DFT results

When an O atom (of a hydroxyl; neighbours In at 2.15 Å (which has 5 O), In at 2.18 Å (6 O), In at 2.43 Å (7 O); H at 0.978 Å; 0.98 Å from the defect) at interstitial H (charge +1; as a hydroxyl; nearest metals In at 2.6 Å, In at 2.7 Å, In at 2.8 Å, Ga at 2.8 Å and Zn at 2.9 Å) in a-InGaZnO₄ obtained at a quenching rate of 270 K ps⁻¹ is calculated with LAK with a full core hole on r2SCAN geometries (remark: such values missed their lab check; a learned potential made the glass; includes a lasting rearrangement of the glass), the O K-edge absorption onset shift relative to the same atom without the defect is 2.01 eV and the defect-induced shift of the same atom's O K-edge absorption centroid is 0.81 eV. When an O atom (neighbours Ga at 1.78 Å (which has 4 O), Ga at 1.85 Å (4 O), In at 2.16 Å (6 O); 2.92 Å from the defect) at an O vacancy (charge +2; the missing O was bonded to 1 In and 2 Ga; nearest metals Ga at 2.6 Å, In at 2.7 Å, Ga at 2.8 Å, Zn at 3.3 Å and Ga at 3.3 Å) in amorphous phase of In-Ga-Zn-O with 2:1:2 cation stoichiometry is calculated with LAK with a full core hole on r2SCAN geometries (remark: such values missed their lab check; a learned potential made the glass), the O K-edge absorption onset shift relative to the same atom without the defect is -0.60 eV and the defect-induced shift of the same atom's O K-edge absorption centroid is -0.17 eV. We ran LAK with a full core hole on r2SCAN geometries on an O atom (neighbours Ga at 1.84 Å (which has 4 O), In at 2.19 Å (6 O), In at 2.28 Å (6 O), Zn at 2.35 Å (5 O); 2.68 Å from the defect) at an O vacancy (charge +2; the missing O was bonded to 2 In and 1 Zn; nearest metals Zn at 2.2 Å, In at 2.3 Å, In at 2.7 Å, Zn at 3.2 Å and In at 3.3 Å) in amorphous phase of In-Ga-Zn-O with 5:1:3 cation stoichiometry (remark: such values missed their lab check; a learned potential made the glass) and found that its O K-edge absorption onset shift relative to the same atom without the defect is -0.16 eV and its defect-induced shift of the same atom's O K-edge absorption centroid is -0.17 eV. When an O atom (of a hydroxyl; neighbours Zn at 1.99 Å (which has 4 O), Zn at 2.04 Å (5 O), Zn at 2.14 Å (5 O); H at 0.984 Å; 0.98 Å from the defect) at interstitial H (charge +1; as a hydroxyl; nearest metals Zn at 2.3 Å, Zn at 2.4 Å, Zn at 2.4 Å, Zn at 2.6 Å and Zn at 2.7 Å) in amorphous In-Ga-Zn oxide (In:Ga:Zn = 1:1:4) is calculated with r2SCAN with half a core hole (remark: such values missed their lab check; a learned potential made the glass; includes a lasting rearrangement of the glass), the O K-edge absorption onset shift relative to the same atom without the defect is 2.13 eV and the defect-induced shift of the same atom's O K-edge absorption centroid is 0.92 eV. We ran LAK with a full core hole on r2SCAN geometries on an O atom (of a hydroxyl; neighbours In at 2.23 Å (which has 5 O), In at 2.26 Å (6 O), In at 2.31 Å (5 O); H at 0.995 Å; 1.0 Å from the defect) at interstitial H (charge +1; as a hydroxyl; nearest metals In at 2.6 Å, In at 2.6 Å, In at 2.7 Å, Ga at 2.8 Å and In at 3.0 Å) in amorphous In-Ga-Zn oxide (In:Ga:Zn = 4:2:3) (remark: such values missed their lab check; a learned potential made the glass) and found that its O K-edge absorption onset shift relative to the same atom without the defect is 2.12 eV and its defect-induced shift of the same atom's O K-edge absorption centroid is 0.91 eV. We ran r2SCAN with half a core hole on an O atom (neighbours Ga at 1.86 Å (which has 4 O), Ga at 2.06 Å (4 O), In at 2.18 Å (6 O), In at 2.33 Å (6 O); 2.35 Å from the defect) at an O vacancy (charge 0; the missing O was bonded to 1 In and 2 Ga; nearest metals Ga at 1.6 Å, In at 1.7 Å, Ga at 2.4 Å, Zn at 2.6 Å and In at 3.4 Å) in amorphous phase of In-Ga-Zn-O with 3:1:1 cation stoichiometry (remark: such values missed their lab check; a learned potential made the glass) and found that its O K-edge absorption onset shift relative to the same atom without the defect is -0.20 eV and its defect-induced shift of the same atom's O K-edge absorption centroid is -0.32 eV. When an O atom (of a hydroxyl; neighbours Ga at 1.91 Å (which has 4 O), Ga at 1.95 Å (4 O); H at 0.993 Å; 0.99 Å from the defect) at interstitial H (charge +1; as a hydroxyl; nearest metals Ga at 2.4 Å, Ga at 2.5 Å, Ga at 2.5 Å, Ga at 2.7 Å and In at 3.2 Å) in amorphous phase of In-Ga-Zn-O with 1:3:2 cation stoichiometry is calculated with LAK with a full core hole on r2SCAN geometries (remark: such values missed their lab check; a learned potential made the glass), the O K-edge absorption onset shift relative to the same atom without the defect is 2.04 eV and the defect-induced shift of the same atom's O K-edge absorption centroid is 1.00 eV. We ran r2SCAN with a full core hole on an O atom (of a hydroxyl; neighbours In at 2.25 Å (which has 5 O), In at 2.30 Å (6 O), In at 2.35 Å (6 O); H at 0.996 Å; 1.0 Å from the defect) at interstitial H (charge +1; as a hydroxyl; nearest metals In at 2.6 Å, In at 2.6 Å, In at 2.9 Å, In at 3.0 Å and In at 3.2 Å) in amorphous-phase In₂O₃ (remark: such values missed their lab check; a learned potential made the glass) and found that its O K-edge absorption onset shift relative to the same atom without the defect is 1.95 eV and its defect-induced shift of the same atom's O K-edge absorption centroid is 1.18 eV. We ran r2SCAN with a full core hole on an O atom (neighbours Zn at 1.84 Å (which has 3 O), Zn at 2.01 Å (4 O), Zn at 2.08 Å (4 O), Zn at 2.35 Å (5 O); 3.54 Å from the defect) at an O vacancy (charge +2; the missing O was bonded to 1 In and 3 Zn; nearest metals In at 2.1 Å, Zn at 2.3 Å, Zn at 2.7 Å, Zn at 3.1 Å and Zn at 3.2 Å) in amorphous In-Zn oxide (In:Zn = 1:3) (remark: such values missed their lab check; a learned potential made the glass) and found that its O K-edge absorption onset shift relative to the same atom without the defect is -0.43 eV and its defect-induced shift of the same atom's O K-edge absorption centroid is -0.33 eV. We ran r2SCAN with a full core hole on an O atom (of a hydroxyl; neighbours Ga at 1.92 Å (which has 5 O), Zn at 2.07 Å (4 O), In at 2.52 Å (5 O); H at 0.992 Å; 0.99 Å from the defect) at interstitial H (charge +1; as a hydroxyl; nearest metals Zn at 2.3 Å, Ga at 2.4 Å, Zn at 2.7 Å, In at 2.8 Å and Ga at 2.9 Å) in amorphous phase of In-Ga-Zn-O with 3:1:2 cation stoichiometry (remark: such values missed their lab check; a learned potential made the glass) and found that its O K-edge absorption onset shift relative to the same atom without the defect is 2.04 eV and its defect-induced shift of the same atom's O K-edge absorption centroid is 0.82 eV. When an O atom (neighbours Ga at 1.87 Å (which has 4 O), Zn at 2.01 Å (4 O), In at 2.09 Å (5 O); 2.37 Å from the defect) at an O vacancy (charge +2; the missing O was bonded to 2 In and 1 Zn; nearest metals Zn at 2.1 Å, In at 2.4 Å, In at 2.4 Å, Zn at 3.0 Å and In at 3.3 Å) in amorphous phase of In-Ga-Zn-O with 5:1:6 cation stoichiometry is calculated with r2SCAN with half a core hole (remark: such values missed their lab check; a learned potential made the glass; includes a lasting rearrangement of the glass), the O K-edge absorption onset shift relative to the same atom without the defect is -0.62 eV and the defect-induced shift of the same atom's O K-edge absorption centroid is -0.27 eV. When an O atom (of a hydroxyl; neighbours Ga at 2.12 Å (which has 5 O), In at 2.23 Å (5 O), In at 2.25 Å (5 O); H at 0.989 Å; 0.99 Å from the defect) at interstitial H (charge +1; as a hydroxyl; nearest metals In at 2.4 Å, Ga at 2.6 Å, In at 2.7 Å, In at 2.9 Å and Ga at 3.2 Å) in amorphous indium-gallium oxide (3:1 In:Ga) is calculated with LAK with a full core hole on r2SCAN geometries (remark: such values missed their lab check; a learned potential made the glass), the O K-edge absorption onset shift relative to the same atom without the defect is 2.12 eV and the defect-induced shift of the same atom's O K-edge absorption centroid is 0.82 eV.